* Ta₂Rh₅Ni (Pbam), V_Rh⁰ defect (site 3 of 3), 32-atom simulation cell, with respect to the elemental phases: r²SCAN formation energy 2.70 eV
* Ta₂NbSb (P4₂/mmc), V_Nb⁰ defect, 32-atom simulation cell, with respect to the elemental phases: GGA-PBEsol formation energy 2.83 eV
* Pb4CdS5 (Immm), neutral Pb interstitial, 30-atom cell, from the pure elements: MS0 (remark: doubtful: it includes the strain energy of another functional's geometry) formation energy 2.17 eV
* CrSnO₂ (R3̄m), V_O⁰ defect, 28-atom simulation cell, with respect to the elemental phases: MS-PBEl (remark: doubtful: it includes the strain energy of another functional's geometry) formation energy 4.19 eV